{"formula": "In8P3As5", "sg": "Pm", "case": "-2% biaxial strain in the (001) plane", "xc": "r2SCAN meta-GGA", "theoretical minimum direct band gap [eV]": 0.426}
{"formula": "rock-salt MgS", "sg": "Fm-3m", "xc": "HSE06@PBE", "theoretical bandgap [eV]": 3.8}
{"formula": "orthorhombic InAlAsP", "sg": "Pmm2, orthorhombic", "case": "-2% (001) biaxial strain", "xc": "DFT (PBEsol)", "maximum first-shell As–neighbour separation r_max [angstrom]": 2.584, "perpendicular strain ε_⊥ along the (001) normal [%]": 2.162}
{"formula": "monoclinic CdZnW2O8", "sg": "P2, monoclinic", "xc": "PET-OMAD-S (machine-learned potential)", "V/N [Å^3/atom]": 12}
{"formula": "MgZn5Se6", "sg": "P3m1", "xc": "DFT-LDA", "V/N [Å^3/atom]": 22}
{"formula": "orthorhombic Au2AgSb", "sg": "Amm2, orthorhombic", "xc": "r2SCAN meta-GGA", "remark": "doubtful", "density of states N(E) averaged over approximately E_F ± 0.2 eV [states/eV per atom]": 0.292}
{"formula": "tetragonal MoNbRu2", "sg": "I4/mmm, tetragonal", "case": "+1.8% [001]/[110] shear strain", "xc": "DFT (PBE)", "density of states N(E) averaged over approximately E_F ± 0.2 eV [states/eV per atom]": 1.213, "average Fermi velocity [10⁵ m/s]": 4.498, "E_strain [meV atom⁻¹]": 1.799, "shear stress [GPa]": 1.972}
{"formula": "rhombohedral GeSi4C5", "sg": "R3m, rhombohedral", "xc": "PET-OMat-S (machine-learned potential)", "G_Hill [GPa]": 173.5, "Hill-averaged Young's modulus [GPa]": 403.7, "VRH Poisson's ratio": 0.164, "theoretical Vickers hardness (H_v, empirical model) [GPa]": 26.19, "v_L (polycrystal) [km/s]": 10.71, "aggregate shear-wave velocity V_S [km/s]": 6.790}
{"formula": "InGaO3", "sg": "R3c", "case": "+1.5% biaxial strain in the (11-20) plane", "xc": "DFT (PBE)", "unit cell dimension a [angstrom]": 5.375, "unit-cell edge length c [angstrom]": 14.26, "density [g/cm³]": 6.585, "average nearest-neighbor distance [angstrom]": 2.002, "minimum first-shell distance around O [angstrom]": 1.957, "maximum first-shell O–neighbour separation r_max [angstrom]": 2.285}
{"formula": "tetragonal HfZrGe2O8", "sg": "I-4, tetragonal", "case": "-0.75% (001) biaxial strain", "xc": "DFT (PBE)", "V/N [Å^3/atom]": 11}
{"formula": "GeSb2S4", "case": "2D sheet, in-plane uniaxial ε = -1.2%, ⊥ shortest lattice translation", "xc": "rev-vdW-DF2", "remark": "doubtful", "EA [eV]": 5.1}
{"formula": "trigonal Cd4SSe2Te", "sg": "P3m1, trigonal", "case": "-1% (0001) biaxial strain", "xc": "PET-OMAD-S (machine-learned potential)", "V/N [Å^3/atom]": 28}
{"formula": "Zr2S3Se", "case": "2D sheet", "xc": "DFT (PBE)", "E_vac − E_VBM [eV]": 5.9}
{"formula": "ScGaO3", "sg": "Cm", "case": "-2.4% biaxial strain in the (010) plane", "xc": "rVV10", "remark": "doubtful", "direction-averaged hole mass m_h (harmonic mean) [mₑ]": 1.992}
{"formula": "cubic Sr3NBi", "sg": "Pm-3m, cubic", "xc": "CHGNet 0.3.0 (machine-learned potential)", "V/N [Å^3/atom]": 29}
{"formula": "L12 Fe3Pd", "xc": "r2SCAN meta-GGA", "magnetic moment [μB per atom]": 2.3}